Computed values

* LuBiO4 (C2/c, no. 15): r2SCAN CBM effective mass 0.29 m_e
* Li6PO5F (F-43m, no. 216): PBEsol CBM effective mass 0.64 m_e
* YTaO4 (I-4m2): SCAN+rVV10 (remark: doubtful) CBM effective mass 0.50 m_e
* La2SSeH2 (P-3m1, no. 164): PBEsol CBM effective mass 0.37 m_e
* BeMgSn2P4 (I-42m): rVV10 CBM effective mass 0.15 m_e
* FrScSe2 (R-3m, no. 166): PBEsol CBM effective mass 0.48 m_e
* NaGaGeO4 (I-4, no. 82): r2SCAN CBM effective mass 0.41 m_e
* InGaB3P5 (Cm, no. 8): r2SCAN CBM effective mass 0.37 m_e
* Ga2B2P3Sb (R3m, no. 160): SCAN (remark: doubtful) CBM effective mass 0.23 m_e
* CsRb2NbSe3Te (Cm): r2SCAN CBM effective mass 1.31 m_e
* BaSrCaS3 (C2/m, no. 12): PBEsol (remark: doubtful) CBM effective mass 0.42 m_e
* BiSb3Se6 (Cm, no. 8): SCAN+rVV10 (remark: doubtful: the gap is so narrow that the bands may be inverted) CBM effective mass 0.13 m_e
* CsNbCl6 (R-3, no. 148): LDA (remark: doubtful) CBM effective mass 1.33 m_e
* CsRbCa2Bi2 (P4mm, no. 99): HSE06 CBM effective mass 0.17 m_e
* Li2MgHfSe4 (P2/m, no. 10): r2SCAN+rVV10 CBM effective mass 0.43 m_e
* NbVMoO8 (Cm, no. 8): r2SCAN CBM effective mass 1.19 m_e